Simulation summary

Calculations on Im-3m Mo(100) on Fm-3m NbN(100) with r2SCAN+rVV10 yield a work of separation of 5.85 J/m², a shortest distance across of 2.12 Å and a contact potential of 0.621 eV.

Calculations on P6322 Ni3N(10-11) on F-43m CuI(110) with r2SCAN+rVV10 yield a shortest distance across of 2.38 Å and an interface dipole of -0.0455 eV.

Calculations on NaSc26Bi13 (space group I4/mmm, #139) with r2SCAN+rVV10 yield a volume of 24 Å³ per atom.

Calculations on Mg2HfN2 (space group P-3m1, #164) (compare: mixture) with PBEsol against the same mixture relaxed again yield an energy in PBEsol above the mixture of its competing phases of 83 meV per atom.

With r2SCAN+rVV10, we obtain for Fm-3m CaO(100) on R-3m NaErS2(10-14) a work of separation of 0.722 J/m², a shortest distance across of 2.26 Å and an interface dipole of -1.98 eV.

Calculations on F-43m ZnSe(110) on Pmc21 ScAlN2(110) [wurtzite (10-10)] with r2SCAN+rVV10 yield a work of separation of 1.05 J/m², a shortest distance across of 1.97 Å and an interface dipole of 1.90 eV.

With r2SCAN+rVV10, we obtain for SrTiO3(110) [Pm-3m]/Ba2MgWO6(110) [Fm-3m], coincidence cell 2 a work of separation of 0.972 J/m², a shortest distance across of 2.12 Å and an interface dipole of 0.400 eV.

With r2SCAN+rVV10, we obtain for NbAs2(001) [C2/m]/AlN(10-10) [P6_3mc] (remark: this method failed a lab check: work of separation) a work of separation of 2.08 J/m².